DFT results

Within r2SCAN ΔSCF, an O atom (neighbours Ga at 1.78 Å (which has 4 O), Ga at 1.79 Å (3 O); 2.83 Å from the defect) at interstitial H (charge -1; as H on metal; nearest metals Ga at 1.6 Å, Ga at 3.3 Å, Zn at 3.5 Å, Zn at 3.5 Å and Ga at 3.6 Å) in amorphous InGaZnO4 of low density (4.75 g/cm³) (remark: not checked against measurements; a learned potential made the glass; usually not the lowest form at this charge; includes a lasting rearrangement of the glass; without the cell's charged background, about 0.2 eV higher per unit of positive charge) is found to have a ΔBE(O 1s) relative to the O mean in the defect-free film of -1.21 eV.